DFT results

D023 hafnium trialuminide (I4/mmm); DFT (r2SCAN); a-axis resistivity at 300 K 9.2 uOhm cm; electrical resistivity along the c axis at 300 K 19 uOhm cm [experimental value: resistivity 16.8 μΩ cm (293 K)]
Zr5Hf (P6/mmm); DFT (r2SCAN); a-axis resistivity at 300 K 39 uOhm cm; electrical resistivity along the c axis at 300 K 36 uOhm cm